Computed values

We ran r2SCAN on HSE06 geometries on a $\mathrm{Tc_{i}}$ center in Si (elemental silicon) (charge 0, spin 1/2, about D2d symmetry, nucleus: Si with 4 Si at 2.35 to 2.36 Å, 4.52 Å from the atom with the most spin, mean of 8 alike) (remark: sensitive to the k-mesh; the isotropic part lacks core polarization) and found that its ²⁹Si isotropic hyperfine coupling constant is -18.6 MHz and its b(²⁹Si) (A∥ = a + 2b) is -0.79 MHz.
When a $\mathrm{V_{C}}$ center in 4H-carborundum (4H polytype, charge +1, spin 1/2, on the quasi-cubic site of C, about Cs symmetry, nucleus: Si with 3 C at 1.86 to 1.90 Å, 3.24 Å from the atom with the most spin, mean of 2 alike) is calculated with PBEsol on HSE06 geometries (remark: the isotropic part lacks core polarization), the ²⁹Si isotropic hyperfine coupling constant is -116 MHz and the b(²⁹Si) (A∥ = a + 2b) is -14.2 MHz.